DFT results

crystal, space group, theory, result
LuNi7O12, Im-3, r2SCAN+U, Bader volume averaged over Lu sites 11.3 Å³; Bader volume averaged over Ni sites 7.7 Å³; Bader volume averaged over O sites 10.0 Å³
hexagonal Cs₂NaFeF₆, -, r2SCAN+U, Bader volume averaged over Cs sites 32.7 Å³; Bader volume averaged over Na sites 8.0 Å³; Bader volume averaged over Fe sites 7.2 Å³; Bader volume averaged over F sites 15.2 Å³
ErCu₂Ge₂, I4/mmm, DFT-r2SCAN, Bader volume averaged over Er sites 16.0 Å³; Bader volume averaged over Cu sites 13.8 Å³; Bader volume averaged over Ge sites 19.1 Å³
HgZn3Te4, Pmn21, r2SCAN+rVV10, Bader volume averaged over Hg sites 28.7 Å³; Bader volume averaged over Zn sites 16.9 Å³; Bader volume averaged over Te sites 39.3 Å³
Ra₂ZrSnO₆, Fm3̄m, DFT-r2SCAN, Bader volume averaged over Ra sites 24.3 Å³; Bader volume averaged over Zr sites 10.0 Å³; Bader volume averaged over Sn sites 9.9 Å³; Bader volume averaged over O sites 13.4 Å³
Ti₃AuC, Cmcm, DFT-r2SCAN, Bader volume averaged over Ti sites 10.7 Å³; Bader volume averaged over Au sites 27.0 Å³; Bader volume averaged over C sites 13.8 Å³
BiV₅O₁₀, C2/m, r2SCAN+U, Bader volume averaged over Bi sites 24.4 Å³; Bader volume averaged over V sites 7.3 Å³; Bader volume averaged over O sites 12.2 Å³
Ta₄VMo₅, P4/mmm, DFT-r2SCAN, Bader volume averaged over Ta sites 15.4 Å³; Bader volume averaged over V sites 11.3 Å³; Bader volume averaged over Mo sites 17.8 Å³
LaMnRuAs₂, I4̄m2, DFT-r2SCAN, Bader volume averaged over La sites 22.4 Å³; Bader volume averaged over Mn sites 11.8 Å³; Bader volume averaged over Ru sites 19.0 Å³; Bader volume averaged over As sites 21.9 Å³
Sc3Sb2Te, P63/mmc, r2SCAN+rVV10, Bader volume averaged over Sc sites 12.2 Å³; Bader volume averaged over Sb sites 37.9 Å³; Bader volume averaged over Te sites 38.8 Å³
MnGe₂, C2/m, DFT-r2SCAN, Bader volume averaged over Mn sites 12.0 Å³; Bader volume averaged over Ge sites 18.4 Å³
FePd8Pt2, C2/m, DFT-r2SCAN, Bader volume averaged over Fe sites 10.6 Å³; Bader volume averaged over Pd sites 14.9 Å³; Bader volume averaged over Pt sites 16.6 Å³
Na2Ra2UO2S4, P-1, DFT-r2SCAN, Bader volume averaged over Na sites 9.7 Å³; Bader volume averaged over Ra sites 30.5 Å³; Bader volume averaged over U sites 16.1 Å³; Bader volume averaged over O sites 15.5 Å³; Bader volume averaged over S sites 35.4 Å³
FrIn₅S₈, C2/m, DFT-r2SCAN, Bader volume averaged over Fr sites 39.3 Å³; Bader volume averaged over In sites 15.7 Å³; Bader volume averaged over S sites 28.3 Å³
LiYCoF₆, P4₂nm, r2SCAN+U, Bader volume averaged over Li sites 3.1 Å³; Bader volume averaged over Y sites 12.4 Å³; Bader volume averaged over Co sites 9.3 Å³; Bader volume averaged over F sites 14.9 Å³
LiAg₃O₂, Ibam, DFT-r2SCAN, Bader volume averaged over Li sites 3.1 Å³; Bader volume averaged over Ag sites 18.3 Å³; Bader volume averaged over O sites 13.0 Å³
YbAgAuSi₂, I4̄m2, DFT-r2SCAN, Bader volume averaged over Yb sites 16.2 Å³; Bader volume averaged over Ag sites 18.4 Å³; Bader volume averaged over Au sites 22.8 Å³; Bader volume averaged over Si sites 17.4 Å³
Ca₂MgAgN, P4/mmm, DFT-r2SCAN, Bader volume averaged over Ca sites 14.2 Å³; Bader volume averaged over Mg sites 8.4 Å³; Bader volume averaged over Ag sites 43.6 Å³; Bader volume averaged over N sites 21.6 Å³
Nb₂Mo, I4/mmm, DFT-r2SCAN, Bader volume averaged over Nb sites 16.4 Å³; Bader volume averaged over Mo sites 18.5 Å³
ScPd₂Pt₅, I4/mmm, DFT-r2SCAN, Bader volume averaged over Sc sites 8.9 Å³; Bader volume averaged over Pd sites 14.5 Å³; Bader volume averaged over Pt sites 17.2 Å³
Ti₅Mn₄Ag, P4/mmm, DFT-r2SCAN, Bader volume averaged over Ti sites 10.7 Å³; Bader volume averaged over Mn sites 17.1 Å³; Bader volume averaged over Ag sites 21.6 Å³
Ge2W9O27, Cm, r2SCAN+U, Bader volume averaged over Ge sites 23.1 Å³; Bader volume averaged over W sites 9.2 Å³; Bader volume averaged over O sites 14.5 Å³
ordered Sr₂Ge₀.₅Si₀.₅, R3̄m, DFT-r2SCAN, Bader volume averaged over Sr sites 24.6 Å³; Bader volume averaged over Ge sites 62.2 Å³; Bader volume averaged over Si sites 62.0 Å³
Na₃Mn₂US₆, C2/m, DFT-r2SCAN, Bader volume averaged over Na sites 9.1 Å³; Bader volume averaged over Mn sites 11.7 Å³; Bader volume averaged over U sites 18.0 Å³; Bader volume averaged over S sites 29.5 Å³
Cu₂AuSn, Ama2, DFT-r2SCAN, Bader volume averaged over Cu sites 12.9 Å³; Bader volume averaged over Au sites 19.8 Å³; Bader volume averaged over Sn sites 18.5 Å³
ZrPd7, Fm-3m, DFT-r2SCAN, Bader volume averaged over Zr sites 12.4 Å³; Bader volume averaged over Pd sites 15.9 Å³
Li₃NpCl₈, R3̄m, r2SCAN+rVV10, Bader volume averaged over Li sites 3.7 Å³; Bader volume averaged over Np sites 16.8 Å³; Bader volume averaged over Cl sites 31.3 Å³
Na₃Y₃ThTe₈, R3̄m, r2SCAN+rVV10, Bader volume averaged over Na sites 10.1 Å³; Bader volume averaged over Y sites 16.4 Å³; Bader volume averaged over Th sites 23.7 Å³; Bader volume averaged over Te sites 49.3 Å³
TaO2(OH), P1, DFT-r2SCAN, Bader volume averaged over Ta sites 9.2 Å³; Bader volume averaged over O sites 14.9 Å³; Bader volume averaged over H sites 1.6 Å³
MgGeP₂, P4̄m2, DFT-r2SCAN, Bader volume averaged over Mg sites 6.6 Å³; Bader volume averaged over Ge sites 17.2 Å³; Bader volume averaged over P sites 32.0 Å³
AgAl, P6̄m2, DFT-r2SCAN, Bader volume averaged over Ag sites 19.5 Å³; Bader volume averaged over Al sites 13.3 Å³
ordered Mg₀.₅Zn₀.₅Au, Fm3̄m, DFT-r2SCAN, Bader volume averaged over Mg sites 5.4 Å³; Bader volume averaged over Au sites 23.9 Å³; Bader volume averaged over Zn sites 12.4 Å³